Calculated properties

| compound | space group | functional | result |
|---|---|---|---|
| UCsBS4 | P2_1/m, #11 | r2SCAN meta-GGA | volume magnetization μ_0M 0.14 T |
| Y2Ru3Si | P63/mmc | r2SCAN meta-GGA | volume magnetization μ_0M 0.21 T; spin polarization P at the Fermi energy -15 % |
| BiMn4Se8 | R-3m | r²SCAN+rVV10 | volume magnetization μ_0M 0.56 T; spin polarization P at the Fermi energy 100 % |
| Hf2Co3Ni | R-3m | r2SCAN meta-GGA | volume magnetization μ_0M 0.46 T; spin polarization P at the Fermi energy -33 % |
| intermetallic Mn2Ni5Sn | Pbam, #55 | r2SCAN meta-GGA | volume magnetization μ_0M 1.21 T; spin polarization P at the Fermi energy 2 % |
| iron cobalt boride Fe2CoB2 | Immm, #71 | r2SCAN meta-GGA | volume magnetization μ_0M 1.46 T; spin polarization P at the Fermi energy -61 % |
| silver magnesium aluminum sulfide Ag2MgAlS4 | I-4, #82 | r2SCAN meta-GGA | volume magnetization μ_0M 0.062 T; spin polarization P at the Fermi energy -33 % |
| barium rhodium fluoride BaRhF6 | R-3, #148 | r2SCAN meta-GGA | volume magnetization μ_0M 0.10 T |
| potassium strontium copper chloride KSrCu2Cl6 | P-1, #2 | r²SCAN+rVV10 | volume magnetization μ_0M 0.040 T; spin polarization P at the Fermi energy -100 % |
| Pt3Ba2SbO12 | R-3m, #166 | r2SCAN meta-GGA | volume magnetization μ_0M 0.14 T; spin polarization P at the Fermi energy -99 % |
| cesium chromium fluoride CsCr3F9 | P6/mmm, #191 | r²SCAN+U | volume magnetization μ_0M 0.62 T; spin polarization P at the Fermi energy 100 % |
| RbTiVBr6 | C2/c | r²SCAN+U+rVV10 | volume magnetization μ_0M 0.16 T |
| MgAgAs-type PdYbSb | - | r2SCAN meta-GGA | volume magnetization μ_0M 0.077 T; spin polarization P at the Fermi energy -82 % |
| C7H7CeN2O8 | P-1, #2 | r²SCAN+rVV10 | volume magnetization μ_0M 0.046 T |
| uranium technetium sulfide UTcS3 | Pnma, #62 | r2SCAN meta-GGA | volume magnetization μ_0M 0.13 T; spin polarization P at the Fermi energy 100 % |
| intermetallic Sr6Al2Sn | Immm, #71 | r2SCAN meta-GGA | volume magnetization μ_0M 0.015 T; spin polarization P at the Fermi energy 50 % |